Calculated properties

| compound | system | theory | distance from the C atom to its nearest neighbour, Ga (charge +1) [Å] | distance from the C atom to its nearest neighbour, Ga (charge 0) [Å] | distance from the C atom to its nearest neighbour, Ga (charge -1) [Å] |
|---|---|---|---|---|---|
| zinc-blende gallium(III) antimonide | C interstitial | DD-RSH-CAM | 1.91 | 1.95 | 1.97 |